Calculated properties

According to DFT-r2SCAN, Fe interstitial migration in MoP (P-6m2) has a Bader charge of Fe (at the transition state) of 0.23 e, a magnetic moment of Fe (at the transition state) of 1.53 μB, a relaxation volume (at the transition state) of 15.1 Å³, a shortest Fe-Mo distance (at the transition state) of 2.20 Å and a shortest Fe-P distance (at the transition state) of 2.39 Å. According to DFT-r2SCAN, a Fe$_\text{Ti}$ center in TiC (Fm-3m) has a Bader charge of Fe of 1.15 e, a magnetic moment of Fe of 2.33 μB and a shortest Fe-C distance of 2.12 Å. At the DFT-r2SCAN level, Fe migration by the interstitial mechanism in W2N (I41/amd) shows a Bader charge of Fe (in the lowest state) of -0.83 e, a magnetic moment of Fe (in the lowest state) of 0 μB, a relaxation volume (in the lowest state) of 14.0 Å³ and a shortest Fe-W distance (in the lowest state) of 2.10 Å. According to DFT-r2SCAN, Fe interstitial migration in Ta (Im-3m) has a Bader charge of Fe (in the lowest state) of -1.24 e, a magnetic moment of Fe (in the lowest state) of 0 μB, a relaxation volume (in the lowest state) of 16.2 Å³ and a shortest Fe-Ta distance (in the lowest state) of 2.18 Å.